{"formula": "a-InGaZnO4", "case": "O atom (neighbours Zn at 1.96 Å (which has 4 O), Ga at 2.03 Å (5 O), In at 2.13 Å (5 O), In at 2.29 Å (6 O); 2.71 Å from the defect) at an O vacancy (charge +2; the missing O was bonded to 1 In, 1 Ga and 2 Zn; nearest metals Zn at 2.2 Å, Zn at 2.4 Å, In at 2.4 Å, Ga at 3.0 Å and In at 3.6 Å)", "xc": "r²SCAN with a full core hole", "remark": "such values missed their lab check; a learned potential made the glass; includes a lasting rearrangement of the glass", "O K-edge XAS onset shift vs. the same atom in the defect-free structure [eV]": 0.23, "O K-edge XANES centroid shift (same atom, with defect minus without) [eV]": 0.26}